Simulation summary

When AgCuHgSiS4 (I-4) is calculated with r2SCAN+rVV10, the total magnetic moment per atom is 0.00 Bohr magnetons per atom.